Calculated properties

Formula  Space group  Method  Remark  Fraction of the bulk semilocal band gap retained at the surface [%]
Ba4Ga6O13  Iba2  derived from a search for surface states (r²SCAN)  the crystal distorts in a learned potential  95
ordered Mg0.25Hg0.25Zn0.5S  I-42m  derived from a search for surface states (r²SCAN+rVV10)  may differ on a face or cut of like energy  92
RhSbS  P213  derived from a search for surface states (r²SCAN)  -  43
ordered Mg0.5Zn0.5O  Pna21  derived from a search for surface states (r²SCAN)  may differ on a face or cut of like energy  84
Sr2ZnMoO6  P21/c  derived from a search for surface states (r²SCAN)  may differ on a face or cut of like energy  84